Relaxed structures from a DFT study of these cases:
- a 2-atom Re cluster on θ-TaN(0001), with a full layer of NH in the places of the next N
- a single Re adatom on θ-TaN(0001), with a full layer of NH in the places of the next N
- a 3-atom Re cluster on θ-TaN(0001), with a full layer of NH in the places of the next N
- a 4-atom Re cluster on θ-TaN(0001), with a full layer of NH in the places of the next N
- a 5-atom Re cluster on θ-TaN(0001), with a full layer of NH in the places of the next N
- a 6-atom Re cluster on θ-TaN(0001), with a full layer of NH in the places of the next N

They can include metastable forms and reference structures, such as a clean host or a free molecule. Learned potentials proposed many of the starting structures, and made any amorphous part.

A slab (H12N48Re2Ta48), relaxed in PBEsol with the first 36 atoms held:
110
Lattice="10.1499 0 0 -5.0749 8.79 0 0 0 29.4" pbc="T T F"
Ta 0 0 2
Ta 5.075 0 2
Ta 2.537 1.465 2
Ta 7.612 1.465 2
Ta 0 2.93 2
Ta 5.075 2.93 2
Ta -2.538 4.395 2
Ta 2.537 4.395 2
Ta 0 5.86 2
Ta 5.075 5.86 2
Ta -2.538 7.325 2
Ta 2.537 7.325 2
N 3.383 0 3.44
N 8.458 0 3.44
N 0.846 1.465 3.44
N 5.921 1.465 3.44
N -1.692 2.93 3.44
N 3.383 2.93 3.44
N 0.846 4.395 3.44
N 5.921 4.395 3.44
N -1.692 5.86 3.44
N 3.383 5.86 3.44
N -4.229 7.325 3.44
N 0.846 7.325 3.44
Ta 0 0 4.88
Ta 5.075 0 4.88
Ta 2.537 1.465 4.88
Ta 7.612 1.465 4.88
Ta 0 2.93 4.88
Ta 5.075 2.93 4.88
Ta -2.538 4.395 4.88
Ta 2.537 4.395 4.88
Ta 0 5.86 4.88
Ta 5.075 5.86 4.88
Ta -2.538 7.325 4.88
Ta 2.537 7.325 4.88
N 3.384 0 6.311
N 8.459 -0.001 6.311
N 0.847 1.464 6.31
N 5.922 1.463 6.31
N 3.384 2.928 6.31
N 8.456 2.931 6.308
N 0.842 4.397 6.31
N 5.919 4.398 6.312
N -1.694 5.862 6.311
N 3.385 5.861 6.311
N 0.846 7.325 6.313
N 5.92 7.323 6.313
Ta 2.537 4.397 7.745
Ta 0.003 0 7.76
Ta 2.538 1.466 7.759
Ta 7.614 1.464 7.755
Ta -0.001 2.929 7.752
Ta 5.078 2.93 7.751
Ta 7.609 4.396 7.754
Ta -0.002 5.863 7.755
Ta 5.072 5.861 7.769
Ta -2.54 7.329 7.761
Ta 2.541 7.323 7.761
Ta 0 8.787 7.76
N 3.388 2.95 9.138
N 0.841 4.393 9.142
N 3.384 0.012 9.175
N 0.849 1.461 9.17
N 5.913 1.467 9.168
N -1.687 2.932 9.162
N 5.916 4.398 9.164
N 3.378 5.849 9.178
N -1.688 5.855 9.17
N 0.854 7.322 9.164
N 5.914 7.32 9.172
N 3.383 8.786 9.164
Ta 5.08 0.008 10.613
Ta 2.543 1.478 10.649
Ta 7.617 1.468 10.617
Ta 0.005 2.905 10.601
Ta 5.084 2.915 10.612
Ta 2.487 4.343 10.579
Ta -2.525 4.402 10.607
Ta -0.03 5.861 10.625
Ta -2.541 7.328 10.626
Ta 2.549 7.355 10.634
Ta 5.069 8.772 10.625
Ta 5.084 5.858 10.668
N 5.935 1.45 11.848
N 8.459 0.012 11.859
N 0.835 1.457 11.855
N -1.682 2.932 11.861
N 3.389 2.926 11.937
N -1.707 5.864 11.858
N -4.22 7.32 11.875
N -1.68 8.781 11.866
N 0.777 4.446 12.002
N 5.936 4.353 11.968
N 0.832 7.302 11.985
H 0.269 3.944 12.748
H 6.645 4.138 12.688
Re 1.991 5.813 12.768
H 0.417 7.789 12.796
H 8.453 0.01 12.88
H 3.35 0.052 12.884
H 0.869 1.451 12.874
H 5.877 1.528 12.864
H 8.453 2.844 12.88
Re 4.13 4.392 12.871
H -1.704 5.869 12.878
H -4.203 7.33 12.895
H 5.087 3.945 14.21
N 3.06 5.232 14.238
H 2.946 5.103 15.247

A slab (H12N48Re2Ta48, net moment 4.9 μB), relaxed in r2SCAN+rVV10 with the first 36 atoms held:
110
Lattice="10.1499 0 0 -5.0749 8.79 0 0 0 29.4" pbc="T T F"
Ta 0 0 2
Ta 5.075 0 2
Ta 2.537 1.465 2
Ta 7.612 1.465 2
Ta 0 2.93 2
Ta 5.075 2.93 2
Ta -2.538 4.395 2
Ta 2.537 4.395 2
Ta 0 5.86 2
Ta 5.075 5.86 2
Ta -2.538 7.325 2
Ta 2.537 7.325 2
N 3.383 0 3.44
N 8.458 0 3.44
N 0.846 1.465 3.44
N 5.921 1.465 3.44
N -1.692 2.93 3.44
N 3.383 2.93 3.44
N 0.846 4.395 3.44
N 5.921 4.395 3.44
N -1.692 5.86 3.44
N 3.383 5.86 3.44
N -4.229 7.325 3.44
N 0.846 7.325 3.44
Ta 0 0 4.88
Ta 5.075 0 4.88
Ta 2.537 1.465 4.88
Ta 7.612 1.465 4.88
Ta 0 2.93 4.88
Ta 5.075 2.93 4.88
Ta -2.538 4.395 4.88
Ta 2.537 4.395 4.88
Ta 0 5.86 4.88
Ta 5.075 5.86 4.88
Ta -2.538 7.325 4.88
Ta 2.537 7.325 4.88
N 3.384 0.001 6.316
N 8.457 0.001 6.319
N 0.847 1.464 6.314
N 5.921 1.463 6.319
N 3.385 2.929 6.316
N 8.457 2.927 6.316
N 0.847 4.395 6.312
N 5.919 4.392 6.314
N -1.692 5.86 6.312
N 3.382 5.862 6.315
N -4.23 7.326 6.313
N 0.847 7.328 6.316
Ta 0.001 0.001 7.772
Ta 5.074 0.003 7.774
Ta 2.537 1.467 7.772
Ta 7.61 1.461 7.78
Ta 0.001 2.927 7.765
Ta 5.075 2.925 7.776
Ta 2.538 4.396 7.768
Ta 7.609 4.39 7.764
Ta 0.001 5.861 7.759
Ta 5.074 5.86 7.765
Ta -2.54 7.327 7.761
Ta 2.539 7.329 7.773
N 3.38 0.003 9.171
N 8.462 0.002 9.186
N 5.917 1.445 9.212
N 0.859 1.459 9.178
N 3.384 2.931 9.186
N 8.455 2.922 9.177
N 0.841 4.4 9.163
N 5.917 4.39 9.17
N -1.697 5.851 9.169
N 3.378 5.872 9.178
N -4.222 7.332 9.171
N 0.844 7.334 9.189
Ta 0.016 2.928 10.625
Ta -2.536 4.395 10.633
Ta 2.537 4.406 10.64
Ta -0.02 5.845 10.608
Ta 5.081 5.875 10.623
Ta -2.537 7.297 10.627
Ta -0.069 8.714 10.638
Ta 0.009 0.008 10.65
Ta 2.552 1.48 10.663
Ta 7.646 1.491 10.672
Ta 5.071 2.937 10.655
Ta 2.566 7.319 10.661
N 0.847 1.478 11.886
N -1.634 2.967 11.868
N 3.394 2.962 11.878
N 0.847 4.394 11.866
N 5.921 4.449 11.861
N -1.689 5.846 11.862
N 3.407 5.848 11.875
N 5.918 7.326 11.893
N 8.431 0.012 12.006
N 0.919 7.21 12.007
N 3.31 0.017 12.142
N 6.111 1.863 12.155
H -2.677 8.44 12.491
H 0.723 6.523 12.742
H 0.853 1.537 12.897
H 6.309 2.508 12.935
H 3.425 2.929 12.891
H -1.6 2.979 12.879
H 0.828 4.33 12.877
H 5.883 4.499 12.873
H 3.411 5.833 12.886
H -1.68 5.873 12.876
H 5.856 7.192 12.896
H 3.815 8.78 12.914
Re 6.255 0.132 12.964
Re 4.251 0.117 13.899

A slab (H12N48Re2Ta48, net moment 1 μB), relaxed in RPBE with the first 36 atoms held:
110
Lattice="10.1499 0 0 -5.0749 8.79 0 0 0 29.4" pbc="T T F"
Ta 0 0 2
Ta 5.075 0 2
Ta 2.537 1.465 2
Ta 7.612 1.465 2
Ta 0 2.93 2
Ta 5.075 2.93 2
Ta -2.538 4.395 2
Ta 2.537 4.395 2
Ta 0 5.86 2
Ta 5.075 5.86 2
Ta -2.538 7.325 2
Ta 2.537 7.325 2
N 3.383 0 3.44
N 8.458 0 3.44
N 0.846 1.465 3.44
N 5.921 1.465 3.44
N -1.692 2.93 3.44
N 3.383 2.93 3.44
N 0.846 4.395 3.44
N 5.921 4.395 3.44
N -1.692 5.86 3.44
N 3.383 5.86 3.44
N -4.229 7.325 3.44
N 0.846 7.325 3.44
Ta 0 0 4.88
Ta 5.075 0 4.88
Ta 2.537 1.465 4.88
Ta 7.612 1.465 4.88
Ta 0 2.93 4.88
Ta 5.075 2.93 4.88
Ta -2.538 4.395 4.88
Ta 2.537 4.395 4.88
Ta 0 5.86 4.88
Ta 5.075 5.86 4.88
Ta -2.538 7.325 4.88
Ta 2.537 7.325 4.88
N 3.383 0.001 6.337
N 8.457 0.001 6.341
N 0.847 1.464 6.336
N 5.921 1.463 6.34
N 3.385 2.93 6.338
N 8.457 2.927 6.337
N 0.847 4.395 6.333
N 5.919 4.392 6.336
N -1.692 5.86 6.334
N 3.382 5.862 6.337
N -4.23 7.326 6.334
N 0.847 7.328 6.338
Ta 0.001 0.002 7.816
Ta 5.075 0.003 7.817
Ta 2.538 1.467 7.815
Ta 7.609 1.461 7.826
Ta 0 2.928 7.809
Ta 5.075 2.926 7.821
Ta 2.538 4.397 7.811
Ta 7.609 4.39 7.807
Ta 0.001 5.861 7.802
Ta 5.074 5.86 7.809
Ta -2.539 7.327 7.804
Ta 2.539 7.33 7.817
N 3.382 0.003 9.232
N 0.859 1.461 9.244
N 8.454 2.921 9.244
N 0.84 4.401 9.228
N 5.916 4.389 9.236
N -1.697 5.852 9.234
N 3.377 5.874 9.245
N -4.221 7.332 9.236
N 8.462 0.003 9.252
N 5.916 1.445 9.274
N 3.385 2.93 9.254
N 0.844 7.334 9.253
Ta 0.012 0.01 10.737
Ta 0.016 2.928 10.708
Ta -2.537 4.394 10.717
Ta 2.538 4.407 10.726
Ta -0.019 5.847 10.693
Ta 5.08 5.876 10.707
Ta -2.536 7.298 10.715
Ta -0.069 8.717 10.727
Ta 2.556 1.48 10.752
Ta 7.635 1.485 10.772
Ta 5.077 2.93 10.751
Ta 2.561 7.328 10.752
N 0.849 1.482 11.994
N -1.631 2.965 11.976
N 3.391 2.968 11.987
N 0.848 4.394 11.973
N 5.921 4.457 11.968
N -1.692 5.841 11.968
N 3.406 5.852 11.982
N -4.231 7.326 12.003
N 8.443 0.012 12.115
N 0.911 7.22 12.123
N 3.33 0.015 12.294
N 6.11 1.885 12.307
H -2.694 8.457 12.577
H 0.694 6.523 12.85
H 0.844 1.544 13.011
H 3.418 2.922 13.005
H -1.594 2.986 12.992
H 0.829 4.329 12.989
H 5.885 4.506 12.985
H 3.413 5.833 12.999
H -1.684 5.873 12.986
H 5.854 7.193 13.012
H 3.783 8.77 13.049
Re 6.224 0.141 13.122
H 6.323 2.535 13.087
Re 4.221 0.095 14.086

A slab (H12N48Re2Ta48, net moment 5.6 μB), relaxed in r2SCAN+rVV10 with the first 36 atoms held:
110
Lattice="10.1499 0 0 -5.0749 8.79 0 0 0 29.4" pbc="T T F"
Ta 0 0 2
Ta 5.075 0 2
Ta 2.537 1.465 2
Ta 7.612 1.465 2
Ta 0 2.93 2
Ta 5.075 2.93 2
Ta -2.538 4.395 2
Ta 2.537 4.395 2
Ta 0 5.86 2
Ta 5.075 5.86 2
Ta -2.538 7.325 2
Ta 2.537 7.325 2
N 3.383 0 3.44
N 8.458 0 3.44
N 0.846 1.465 3.44
N 5.921 1.465 3.44
N -1.692 2.93 3.44
N 3.383 2.93 3.44
N 0.846 4.395 3.44
N 5.921 4.395 3.44
N -1.692 5.86 3.44
N 3.383 5.86 3.44
N -4.229 7.325 3.44
N 0.846 7.325 3.44
Ta 0 0 4.88
Ta 5.075 0 4.88
Ta 2.537 1.465 4.88
Ta 7.612 1.465 4.88
Ta 0 2.93 4.88
Ta 5.075 2.93 4.88
Ta -2.538 4.395 4.88
Ta 2.537 4.395 4.88
Ta 0 5.86 4.88
Ta 5.075 5.86 4.88
Ta -2.538 7.325 4.88
Ta 2.537 7.325 4.88
N 3.384 0 6.315
N 8.458 0.001 6.318
N 0.845 1.465 6.318
N 5.922 1.465 6.318
N -1.692 2.929 6.318
N 3.384 2.93 6.315
N 0.845 4.394 6.318
N 5.92 4.396 6.315
N -1.692 5.861 6.315
N 3.383 5.859 6.315
N -4.23 7.326 6.318
N 0.845 7.324 6.315
Ta -0.002 0.003 7.772
Ta 2.537 1.465 7.767
Ta 7.615 1.465 7.772
Ta -0.002 2.927 7.771
Ta 5.078 2.931 7.768
Ta -2.538 4.395 7.767
Ta 2.537 4.392 7.768
Ta -0.003 5.858 7.768
Ta 5.072 5.862 7.768
Ta -2.538 7.328 7.768
Ta 2.538 7.325 7.767
Ta 0.003 8.789 7.768
N 3.391 0.007 9.177
N 8.46 0.003 9.18
N 0.843 1.465 9.18
N 5.938 1.465 9.187
N -1.69 2.927 9.179
N 3.391 2.923 9.175
N 0.837 4.38 9.185
N 5.923 4.405 9.177
N -1.701 5.863 9.175
N 3.374 5.857 9.176
N -4.238 7.34 9.187
N 0.847 7.316 9.176
Ta 2.571 1.466 10.626
Ta 5.084 2.933 10.642
Ta -2.553 4.425 10.626
Ta 2.535 4.386 10.641
Ta -0.007 5.854 10.641
Ta 5.069 5.866 10.643
Ta -2.54 7.334 10.642
Ta 2.52 7.295 10.624
Ta 0.008 8.788 10.643
Ta 7.584 1.466 10.656
Ta 0.014 2.955 10.652
Ta -5.06 8.766 10.656
N 5.901 1.466 11.889
N 3.391 2.932 11.879
N 0.854 4.409 11.885
N 5.916 4.401 11.88
N -1.694 5.868 11.878
N 3.379 5.851 11.878
N -4.219 7.308 11.889
N 0.84 7.317 11.878
N -1.684 8.789 11.88
N 0.866 1.466 12.008
N -1.701 2.949 12.008
N 3.365 8.758 12.005
H 1.649 1.46 12.678
H 8.051 3.624 12.677
H 2.976 8.084 12.68
H 5.934 1.471 12.901
H 3.441 2.945 12.889
H 0.833 4.373 12.898
H 5.879 4.438 12.891
H 3.364 5.799 12.889
H -1.707 5.918 12.889
H -4.233 7.34 12.901
H 0.802 7.278 12.889
H -1.635 8.775 12.891
Re 9.296 1.453 13.007
Re 9.301 1.463 15.174

A slab (H12N48Re2Ta48, net moment 1.4 μB), relaxed in RPBE with the first 36 atoms held:
110
Lattice="10.1499 0 0 -5.0749 8.79 0 0 0 29.4" pbc="T T F"
Ta 0 0 2
Ta 5.075 0 2
Ta 2.537 1.465 2
Ta 7.612 1.465 2
Ta 0 2.93 2
Ta 5.075 2.93 2
Ta -2.538 4.395 2
Ta 2.537 4.395 2
Ta 0 5.86 2
Ta 5.075 5.86 2
Ta -2.538 7.325 2
Ta 2.537 7.325 2
N 3.383 0 3.44
N 8.458 0 3.44
N 0.846 1.465 3.44
N 5.921 1.465 3.44
N -1.692 2.93 3.44
N 3.383 2.93 3.44
N 0.846 4.395 3.44
N 5.921 4.395 3.44
N -1.692 5.86 3.44
N 3.383 5.86 3.44
N -4.229 7.325 3.44
N 0.846 7.325 3.44
Ta 0 0 4.88
Ta 5.075 0 4.88
Ta 2.537 1.465 4.88
Ta 7.612 1.465 4.88
Ta 0 2.93 4.88
Ta 5.075 2.93 4.88
Ta -2.538 4.395 4.88
Ta 2.537 4.395 4.88
Ta 0 5.86 4.88
Ta 5.075 5.86 4.88
Ta -2.538 7.325 4.88
Ta 2.537 7.325 4.88
N 3.384 0 6.336
N 8.459 0.001 6.34
N 0.845 1.465 6.34
N 5.922 1.465 6.339
N -1.691 2.929 6.34
N 3.384 2.93 6.336
N 0.845 4.393 6.339
N 5.92 4.396 6.336
N -1.692 5.861 6.336
N 3.383 5.859 6.336
N -4.23 7.327 6.339
N 0.845 7.324 6.336
Ta -0.002 0.003 7.817
Ta 2.537 1.465 7.811
Ta 7.616 1.465 7.818
Ta -0.002 2.927 7.817
Ta 5.078 2.931 7.812
Ta -2.537 4.394 7.811
Ta 2.537 4.392 7.812
Ta -0.003 5.858 7.812
Ta 5.072 5.862 7.812
Ta -2.538 7.328 7.812
Ta 2.538 7.326 7.811
Ta 0.003 8.789 7.812
N 3.391 0.007 9.241
N 8.46 0.003 9.245
N 0.842 1.465 9.245
N -1.69 2.927 9.245
N 3.391 2.923 9.241
N 5.923 4.405 9.241
N -1.702 5.863 9.241
N 3.373 5.857 9.241
N 0.848 7.315 9.241
N 5.94 1.465 9.253
N 0.836 4.378 9.253
N -4.239 7.342 9.253
Ta 2.565 1.465 10.712
Ta 5.085 2.933 10.726
Ta -2.552 4.42 10.712
Ta 2.535 4.385 10.726
Ta -0.008 5.853 10.726
Ta 5.067 5.867 10.726
Ta -2.54 7.335 10.726
Ta 2.523 7.301 10.712
Ta 0.01 8.787 10.726
Ta 7.588 1.465 10.752
Ta 0.012 2.951 10.751
Ta -5.063 8.769 10.751
N 5.898 1.465 11.996
N 3.393 2.931 11.987
N 0.857 4.414 11.996
N 5.915 4.402 11.987
N -1.695 5.869 11.987
N 3.379 5.851 11.987
N -4.218 7.306 11.996
N 0.84 7.317 11.987
N -1.682 8.789 11.987
N 0.866 1.465 12.137
N -1.702 2.948 12.137
N 3.372 8.772 12.137
H 1.665 1.465 12.794
H -2.102 3.639 12.794
H 2.973 8.081 12.795
H 5.913 1.465 13.014
H 3.445 2.947 13.003
H 0.849 4.401 13.014
H 5.875 4.441 13.003
H 3.366 5.798 13.003
H -1.709 5.922 13.003
H -4.225 7.319 13.014
H 0.8 7.279 13.003
H -1.63 8.773 13.003
Re -0.846 1.465 13.198
Re -0.846 1.466 15.373

A slab (H12N48Re3Ta48, net moment 0.4 μB), relaxed in PBEsol with the first 36 atoms held:
111
Lattice="10.1499 0 0 -5.0749 8.79 0 0 0 29.4" pbc="T T F"
Ta 0 0 2
Ta 5.075 0 2
Ta 2.537 1.465 2
Ta 7.612 1.465 2
Ta 0 2.93 2
Ta 5.075 2.93 2
Ta -2.538 4.395 2
Ta 2.537 4.395 2
Ta 0 5.86 2
Ta 5.075 5.86 2
Ta -2.538 7.325 2
Ta 2.537 7.325 2
N 3.383 0 3.44
N 8.458 0 3.44
N 0.846 1.465 3.44
N 5.921 1.465 3.44
N -1.692 2.93 3.44
N 3.383 2.93 3.44
N 0.846 4.395 3.44
N 5.921 4.395 3.44
N -1.692 5.86 3.44
N 3.383 5.86 3.44
N -4.229 7.325 3.44
N 0.846 7.325 3.44
Ta 0 0 4.88
Ta 5.075 0 4.88
Ta 2.537 1.465 4.88
Ta 7.612 1.465 4.88
Ta 0 2.93 4.88
Ta 5.075 2.93 4.88
Ta -2.538 4.395 4.88
Ta 2.537 4.395 4.88
Ta 0 5.86 4.88
Ta 5.075 5.86 4.88
Ta -2.538 7.325 4.88
Ta 2.537 7.325 4.88
N 3.382 -0.001 6.309
N 8.459 0.003 6.31
N 0.843 1.466 6.31
N 5.923 1.466 6.311
N 3.383 2.931 6.309
N 8.456 2.929 6.314
N 0.846 4.393 6.309
N 5.921 4.395 6.312
N -1.695 5.859 6.31
N 3.385 5.86 6.31
N -4.228 7.325 6.313
N 0.847 7.326 6.307
Ta 2.538 1.466 7.75
Ta -0.002 5.86 7.748
Ta 0.001 8.788 7.745
Ta 0.002 0.002 7.757
Ta 7.612 1.462 7.768
Ta -0.004 2.932 7.759
Ta 5.074 2.928 7.757
Ta 2.537 4.399 7.756
Ta 7.61 4.392 7.763
Ta 5.077 5.86 7.758
Ta -2.534 7.323 7.757
Ta 2.543 7.33 7.753
N 0.851 7.325 9.145
N 8.466 0.01 9.169
N 0.851 1.47 9.163
N 5.915 1.453 9.175
N 3.382 2.929 9.165
N 8.441 2.926 9.184
N 0.835 4.402 9.163
N 5.922 4.383 9.175
N -1.693 5.857 9.169
N 3.387 5.868 9.165
N -4.214 7.331 9.175
N -1.684 8.786 9.165
Ta 2.518 1.48 10.603
Ta -0.014 2.934 10.628
Ta 5.072 2.928 10.617
Ta 2.534 4.401 10.616
Ta 7.605 4.384 10.639
Ta -0.012 5.846 10.59
Ta 5.081 5.857 10.627
Ta -2.549 7.323 10.643
Ta 2.594 7.327 10.609
Ta -5.048 8.782 10.618
Ta -0.011 8.776 10.598
Ta 7.603 1.472 10.66
N 0.943 7.282 11.848
N 0.836 1.48 11.878
N -1.689 2.942 11.886
N 3.376 2.927 11.853
N 0.859 4.4 11.857
N 5.917 4.39 11.876
N 3.401 5.836 11.851
N 5.904 7.316 11.872
N 5.906 1.412 12.01
N -1.733 8.765 11.95
N 8.448 0.046 12.1
N -1.599 5.987 12.062
H 9.39 0.452 12.44
H 0.804 6.393 12.416
H 2.966 0.822 12.488
H 5.603 2.222 12.605
H -1.952 5.198 12.651
H 0.908 1.54 12.898
H 8.429 2.833 12.905
H 3.344 2.994 12.873
H 0.824 4.348 12.878
H 5.856 4.449 12.894
H 3.368 5.912 12.878
H 5.893 7.312 12.897
Re 0.707 8.587 13.334
Re -1.4 7.577 13.524
Re 2.831 8.365 13.953

A slab (H12N48Re3Ta48), relaxed in PBEsol with the first 36 atoms held:
111
Lattice="10.1499 0 0 -5.0749 8.79 0 0 0 29.4" pbc="T T F"
Ta 0 0 2
Ta 5.075 0 2
Ta 2.537 1.465 2
Ta 7.612 1.465 2
Ta 0 2.93 2
Ta 5.075 2.93 2
Ta -2.538 4.395 2
Ta 2.537 4.395 2
Ta 0 5.86 2
Ta 5.075 5.86 2
Ta -2.538 7.325 2
Ta 2.537 7.325 2
N 3.383 0 3.44
N 8.458 0 3.44
N 0.846 1.465 3.44
N 5.921 1.465 3.44
N -1.692 2.93 3.44
N 3.383 2.93 3.44
N 0.846 4.395 3.44
N 5.921 4.395 3.44
N -1.692 5.86 3.44
N 3.383 5.86 3.44
N -4.229 7.325 3.44
N 0.846 7.325 3.44
Ta 0 0 4.88
Ta 5.075 0 4.88
Ta 2.537 1.465 4.88
Ta 7.612 1.465 4.88
Ta 0 2.93 4.88
Ta 5.075 2.93 4.88
Ta -2.538 4.395 4.88
Ta 2.537 4.395 4.88
Ta 0 5.86 4.88
Ta 5.075 5.86 4.88
Ta -2.538 7.325 4.88
Ta 2.537 7.325 4.88
N 3.385 0 6.312
N 8.458 0 6.317
N 0.844 1.46 6.312
N 5.925 1.466 6.316
N 3.386 2.929 6.307
N 8.455 2.926 6.312
N 0.845 4.394 6.307
N 5.919 4.396 6.312
N -1.694 5.862 6.307
N 3.384 5.863 6.314
N -4.231 7.329 6.316
N 0.847 7.328 6.314
Ta 2.538 4.394 7.747
Ta -0.002 5.861 7.747
Ta 5.079 0.003 7.76
Ta 2.538 1.464 7.751
Ta 7.613 1.46 7.769
Ta -0.003 2.925 7.75
Ta 5.078 2.93 7.756
Ta -2.539 4.396 7.751
Ta 5.075 5.865 7.76
Ta -2.539 7.328 7.756
Ta 2.539 7.328 7.761
Ta 5.07 8.788 7.769
N 0.849 1.458 9.163
N 5.926 1.471 9.173
N 3.387 2.938 9.154
N 8.45 2.929 9.163
N 0.84 4.386 9.152
N 5.908 4.406 9.17
N -1.687 5.867 9.154
N 3.388 5.86 9.158
N -4.227 7.333 9.173
N 0.843 7.33 9.158
N -1.676 8.785 9.17
N 3.379 8.783 9.204
Ta 5.056 0.018 10.644
Ta 2.552 1.471 10.601
Ta 0.005 2.939 10.607
Ta 5.083 2.944 10.616
Ta -2.54 4.41 10.601
Ta 2.52 4.373 10.589
Ta -0.01 5.834 10.589
Ta 5.099 5.853 10.644
Ta 2.485 7.235 10.617
Ta -2.53 7.339 10.616
Ta 0.025 0.037 10.653
Ta 7.632 1.506 10.653
N 0.906 1.503 11.848
N -1.689 3.001 11.848
N 0.84 4.385 11.837
N 3.365 0.009 11.858
N 3.388 2.93 11.851
N 5.937 4.384 11.858
N -1.694 5.864 11.851
N 5.93 1.474 12.022
N 3.409 5.764 11.968
N -4.226 7.338 12.021
N 0.75 7.299 11.968
N 8.746 0.5 12.304
H 3.147 5.096 12.719
H 0.302 6.739 12.72
H 5.511 2.053 12.767
H -3.516 7.264 12.768
H 3.413 0.023 12.878
H 0.985 1.48 12.866
H 3.322 2.888 12.87
H -1.749 3.058 12.866
H 0.815 4.342 12.856
H 5.926 4.432 12.878
H -1.697 5.786 12.87
Re 4.043 7.377 12.912
Re 1.829 8.655 12.912
H 9.144 1.188 12.962
Re 2.759 7.709 14.77

A slab (H12N48Re3Ta48), relaxed in PBEsol with the first 36 atoms held:
111
Lattice="10.1499 0 0 -5.0749 8.79 0 0 0 29.4" pbc="T T F"
Ta 0 0 2
Ta 5.075 0 2
Ta 2.537 1.465 2
Ta 7.612 1.465 2
Ta 0 2.93 2
Ta 5.075 2.93 2
Ta -2.538 4.395 2
Ta 2.537 4.395 2
Ta 0 5.86 2
Ta 5.075 5.86 2
Ta -2.538 7.325 2
Ta 2.537 7.325 2
N 3.383 0 3.44
N 8.458 0 3.44
N 0.846 1.465 3.44
N 5.921 1.465 3.44
N -1.692 2.93 3.44
N 3.383 2.93 3.44
N 0.846 4.395 3.44
N 5.921 4.395 3.44
N -1.692 5.86 3.44
N 3.383 5.86 3.44
N -4.229 7.325 3.44
N 0.846 7.325 3.44
Ta 0 0 4.88
Ta 5.075 0 4.88
Ta 2.537 1.465 4.88
Ta 7.612 1.465 4.88
Ta 0 2.93 4.88
Ta 5.075 2.93 4.88
Ta -2.538 4.395 4.88
Ta 2.537 4.395 4.88
Ta 0 5.86 4.88
Ta 5.075 5.86 4.88
Ta -2.538 7.325 4.88
Ta 2.537 7.325 4.88
N 8.457 0.002 6.314
N 0.846 1.464 6.311
N 5.921 1.463 6.313
N -1.692 2.93 6.314
N 3.382 2.929 6.31
N 0.846 4.394 6.311
N 5.92 4.396 6.311
N -1.693 5.86 6.312
N 3.384 5.862 6.313
N -4.23 7.326 6.313
N 0.847 7.326 6.31
N -1.693 8.788 6.313
Ta 5.077 2.927 7.749
Ta 0 0.003 7.758
Ta 2.536 1.463 7.757
Ta 7.61 1.467 7.763
Ta -0.003 2.93 7.755
Ta 2.541 4.396 7.756
Ta 7.61 4.395 7.751
Ta -0.001 5.86 7.752
Ta 5.078 5.862 7.758
Ta -2.541 7.324 7.76
Ta 2.538 7.327 7.758
Ta 0.001 8.788 7.757
N 5.926 4.391 9.139
N 8.456 0.013 9.18
N 0.844 1.472 9.169
N 5.922 1.458 9.162
N 3.388 2.923 9.162
N 8.449 2.937 9.168
N 0.846 4.395 9.163
N -1.694 5.853 9.164
N 3.396 5.867 9.171
N 0.843 7.317 9.168
N 5.915 7.331 9.168
N -1.69 8.779 9.175
Ta -0.012 0.021 10.621
Ta 7.622 1.441 10.647
Ta 2.539 1.46 10.626
Ta 0.018 2.927 10.612
Ta 5.045 2.904 10.594
Ta -2.519 4.403 10.607
Ta 2.534 4.398 10.611
Ta 0.017 5.858 10.607
Ta 5.052 5.896 10.636
Ta -2.531 7.348 10.628
Ta 2.537 7.326 10.623
Ta -0.007 8.772 10.62
N 3.365 2.937 11.844
N 5.827 4.396 11.793
N 3.388 0.005 11.868
N 0.851 1.473 11.867
N 0.847 4.394 11.854
N 3.358 5.859 11.856
N 0.844 7.32 11.864
N 3.386 8.777 11.876
N 5.916 1.474 12.01
N 8.458 2.914 12
N -1.708 5.882 11.953
N 5.914 7.324 12.007
H -0.908 5.981 12.615
H 5.481 0.846 12.712
H -0.905 2.942 12.681
H -4.597 8.025 12.684
H 0.916 1.506 12.885
H 3.447 2.969 12.863
Re 6.691 3.143 12.938
H 0.954 4.406 12.87
H 3.43 5.828 12.875
H 0.912 7.295 12.882
H -1.765 8.676 12.881
H 3.352 8.788 12.896
Re 6.765 5.806 13.149
H -2.566 6.929 14.116
Re 6.463 4.362 14.864
